Computed values

| Compound | Symmetry | Functional | Result |
|---|---|---|---|
| CoRh3As4S4 | R3, No. 146 | PBEsol | absorption edge at α = 10 μm⁻¹ 1.468 eV; R(589 nm) 52.58 %; n(589 nm) 5.369; optical extinction coefficient at a wavelength of 589 nm 2.173; n(193 nm) 1.195; optical extinction coefficient at a wavelength of 193 nm 2.035 |
| ScZr2NbC4 | Imma | r2SCAN+rVV10 | average volume per atom 12.3 A^3/atom |